Simulation summary

Compound & Theory & q_Ga (Hirshfeld, product 1) [e] & F-H distance (new bond, second product) [Å] & Mayer bond index for the F-H bond formed in the second product & Hirshfeld partial charge q(F) in the second product [e] \\
\hline
the gas-phase abstraction Ga(CH3)3 + F → Ga(CH2)(CH3)2 + HF & ωB97X-D3(BJ) & 0.49 & 0.93 & 0.97 & -0.22 \\